- gaseous LaCl3(NCMe), name: (acetonitrile)trichlorolanthanum: ωB97M-V//ωB97X-D3(BJ) nitrogen 2p content of the orbital containing the added electron in the rearranged negative ion 38 %, carbon 2p content of the orbital containing the added electron in the rearranged negative ion 27 %, lanthanum 5d content of the orbital containing the added electron in the rearranged negative ion 9 %, carbon 2s content of the orbital containing the added electron in the rearranged negative ion 8 %, contribution from outside the free atoms' occupied shells to the added electron's orbital in the rearranged anion 9 %, square root of the mean-square radius of the rearranged anion's excess-electron orbital 1.8 angstrom